First-principles data

RuB2-type osmium diboride, crystal structure from r2SCAN, cell edges a, c, b in order of increasing length / PBEsol + Boltzmann transport with a constant mean free path (remark: the same calculation in r2SCAN missed its lab check; the mean Hall coefficient's sign depends on the scattering that is assumed) / ordinary R_H (B ∥ a, B → 0, 295 K) -0.460 ×10⁻¹⁰ m³/C / ordinary Hall coefficient R_0 at 295 K in a weak field parallel to b (negative for electron-like carriers) -3.51 ×10⁻¹⁰ m³/C / 295 K low-field ordinary Hall coefficient (B along c, electrons negative, holes positive) 2.18 ×10⁻¹⁰ m³/C / directionally averaged low-field Hall coefficient R_0 at T = 295 K -0.595 ×10⁻¹⁰ m³/C
Rh6Sn5B2 [P-62m], r2SCAN structure / HSE06 + Boltzmann transport with a constant mean free path (remark: the same calculation in r2SCAN missed its lab check) / ordinary R_H (B ∥ a, B → 0, 295 K) 2.68 ×10⁻¹⁰ m³/C / 295 K low-field ordinary Hall coefficient (B along c, electrons negative, holes positive) -2.15 ×10⁻¹⁰ m³/C / directionally averaged low-field Hall coefficient R_0 at T = 295 K 1.07 ×10⁻¹⁰ m³/C